Simulation summary

Crystal, Space group, System, Method, E_form [eV]
Pb3SnS4, P4/mmm, "neutral S vacancy (next to 5 Pb and 1 Sn), 32-atom cell, from the pure elements", MACE-MPA-0 (machine-learned potential), 1.88